SiPh(OMe)3 adsorbed on amorphous Al2O3 with 7.2 OH per nm², coverage 0.45 per nm², intact by r2SCAN+rVV10 (remark: one small patch, and a learned potential made the glass; the surface is metastable, as it has a lower form) -> net Bader charge on the adsorbate 0.02 e, vacuum level shift on adsorption -0.45 eV
SiMe3(NMe2) adsorbed on hydroxylated monoclinic ZrO2(-111), with 4.5 bridging OH per nm², not dissociated, surface concentration 0.75E14 cm-2 by r2SCAN+rVV10 (remark: a bond of the surface opens) -> net Bader charge on the adsorbate 0.04 e, vacuum level shift on adsorption -0.33 eV
CHCHCHCHCHO adsorbed on Ru(0001) by rev-vdW-DF2 -> net Bader charge on the adsorbate -0.95 e, work function change on adsorption (one adsorbate per 1.02 nm²) -0.67 eV, highest harmonic wavenumber of the adsorbate 3051 cm-1
TaCl5/Si(100)-(2×1)-H (one H bonded to each dimer atom), not dissociated, surface concentration 0.85E14 cm-2 by r2SCAN+rVV10 -> net Bader charge on the adsorbate -0.13 e, vacuum level shift on adsorption 0.36 eV
adsorbed GaBr3 on alpha-cristobalite SiO2(101), 4.9 single SiOH/nm², not dissociated, surface concentration 0.61E14 cm-2 by r2SCAN+rVV10 -> net Bader charge on the adsorbate -0.03 e, vacuum level shift on adsorption 0.43 eV
SiI2OC(CH3)(CHC(CH3)(O)) adsorbed on Si-terminated MnP-type RhSi(011) (axes b < a < c) by rev-vdW-DF2 -> net Bader charge on the adsorbate -1.05 e, work function change on adsorption (one adsorbate per 1.58 nm²) -0.22 eV, highest harmonic wavenumber of the adsorbate 3062 cm-1
CH3C(O)NC adsorbed on Co(0001) by rev-vdW-DF2 -> net Bader charge on the adsorbate -0.79 e, work function change on adsorption (one adsorbate per 0.85 nm²) -0.55 eV, highest harmonic wavenumber of the adsorbate 3070 cm-1
N2O adsorbed on β-Si3N4(0001) with 6.0 OH and 6.0 NH per nm², coverage 0.67 per nm², intact by r2SCAN+rVV10 (remark: the surface is metastable, as it has a lower form) -> net Bader charge on the adsorbate -0.01 e, vacuum level shift on adsorption -0.05 eV
SiH3 on am-HfO2 with a surface OH concentration of 6.7×10¹⁴ cm⁻², not dissociated, surface concentration 0.84E14 cm-2 by r2SCAN+rVV10 (remark: one small patch, and a learned potential made the glass) -> net Bader charge on the adsorbate 0.83 e, vacuum level shift on adsorption -0.04 eV, magnitude of the adsorbate's Hirshfeld spin moment 0.01 μB
Si2H6 adsorbed at the bare (100) facet of TiN, not dissociated, surface concentration 0.86E14 cm-2 by r2SCAN+rVV10 (remark: some Bader basins are ill defined) -> net Bader charge on the adsorbate 0.08 e
Mo(CO)6 adsorbed on Si-terminated tetragonal MoSi2(112) precovered with 19.4 Mo per nm², 1.65 nm² cell by rev-vdW-DF2 (remark: an adsorbed state may be short-lived) -> net Bader charge on the adsorbate -3.59 e, work function change on adsorption 0.65 eV, highest harmonic wavenumber of the adsorbate 1993 cm-1
atomic H on I-precovered Mo(110) (6.2 I/nm²), periodic surface cell of 1.12 square nanometres by rev-vdW-DF2 -> net Bader charge on the adsorbate -0.42 e, work function change on adsorption 0.00 eV, highest harmonic wavenumber of the adsorbate 1195 cm-1
C2 adsorbed on the Al-terminated Al3Ti(110) surface by rev-vdW-DF2 -> net Bader charge on the adsorbate -2.99 e, work function change on adsorption (one adsorbate per 1.4 nm²) 0.10 eV, highest harmonic wavenumber of the adsorbate 1147 cm-1
CH3CH(CH3)NCCHN on the Al/Co-terminated (110) surface of CoAl by rev-vdW-DF2 -> net Bader charge on the adsorbate -2.12 e, work function change on adsorption (one adsorbate per 0.91 nm²) -1.03 eV, highest harmonic wavenumber of the adsorbate 3038 cm-1
Al(CH2CHCH2)I on the Al/Ni-terminated (110) surface of NiAl by rev-vdW-DF2 -> net Bader charge on the adsorbate 0.29 e, work function change on adsorption (one adsorbate per 0.94 nm²) -0.38 eV, highest harmonic wavenumber of the adsorbate 3107 cm-1
SiOC(CH3)(CHC(CH3)(O)) adsorbed on Ru/Si-terminated CsCl-type RuSi(110) by rev-vdW-DF2 -> net Bader charge on the adsorbate 0.28 e, work function change on adsorption (one adsorbate per 0.97 nm²) -1.51 eV, highest harmonic wavenumber of the adsorbate 3099 cm-1
atomic F adsorbed on hydroxylated MgO(111), with 13.1 bridging OH per nm², surface coverage 1.09 /nm² by r2SCAN+rVV10 (remark: a self-trapped state could be lower; the gap nearly closes, so it's sensitive to the cell and method; at best metastable, as a reacted form is lower in r2SCAN+rVV10) -> net Bader charge on the adsorbate -0.84 e, vacuum level shift on adsorption 2.38 eV, magnitude of the adsorbate's Hirshfeld spin moment 0.00 μB
Ir(CH2CHCH2)(CH2CHCH) adsorbed on Si-terminated IrSi(011) (axes b < a < c) by rev-vdW-DF2 -> net Bader charge on the adsorbate -1.45 e, work function change on adsorption (one adsorbate per 1.57 nm²) -0.45 eV, highest harmonic wavenumber of the adsorbate 3112 cm-1
NbHCp adsorbed on Si-terminated NbSi2(10-12) by rev-vdW-DF2 -> net Bader charge on the adsorbate 0.41 e, work function change on adsorption (one adsorbate per 1.53 nm²) -0.70 eV, highest harmonic wavenumber of the adsorbate 3161 cm-1
adsorbed Mo(NH)(PF3) on β-phase Mo2N(001) with a mixed Mo–N termination by rev-vdW-DF2 (remark: some starts fell apart, so it may be short-lived) -> net Bader charge on the adsorbate -1.05 e, work function change on adsorption (one adsorbate per 1.08 nm²) 0.15 eV, highest harmonic wavenumber of the adsorbate 3366 cm-1
atomic H adsorbed on fluorinated bixbyite In2O3(111), with 10.1 F per nm², surface coverage 0.56 /nm² by r2SCAN+rVV10 (remark: a self-trapped state could be lower; the gap nearly closes, so it's sensitive to the cell and method; one of several forms of this termination) -> net Bader charge on the adsorbate 0.64 e, vacuum level shift on adsorption -0.49 eV, magnitude of the adsorbate's Hirshfeld spin moment 0.00 μB
Zr(OEt)4 adsorbed on bare Cu(111), not dissociated, surface concentration 0.67E14 cm-2 by r2SCAN+rVV10 -> net Bader charge on the adsorbate -0.08 e, work function change on adsorption -0.90 eV
InMe3 adsorbed on Si0.5Ge0.5(100)-(2×1), with one Cl on each dimer atom, not dissociated, surface concentration 0.82E14 cm-2 by r2SCAN+rVV10 (remark: partly dissociated, with a bond stretched by over 18%; one random arrangement of the alloy; at best metastable, as a reacted form is lower in r2SCAN+rVV10; a bond of the surface opens) -> net Bader charge on the adsorbate 0.42 e, vacuum level shift on adsorption -1.87 eV
Hf(NH)Cl3 on the Hf/N-terminated (100) surface of HfN by rev-vdW-DF2 -> net Bader charge on the adsorbate -1.17 e, work function change on adsorption (one adsorbate per 1.03 nm²) 0.67 eV, highest harmonic wavenumber of the adsorbate 3434 cm-1